Computed values

CrNi₁₅Mg₈O₂₄ (space group Cmm2, #35) / r2SCAN+U / theoretical band gap: 0.84 eV
NbTa₃Ac₂Cs₂O₁₄ (space group P4mm, #99) / HSE06 hybrid DFT / theoretical band gap: 3.15 eV
CaZn(CO3)2 (space group P-4n2) / PBE0 / volume: 12.2 Å³ per atom
AlHf₄N₂ (space group Cmcm, #63) / r2SCAN meta-GGA / magnetic moment: 0.00 μB per atom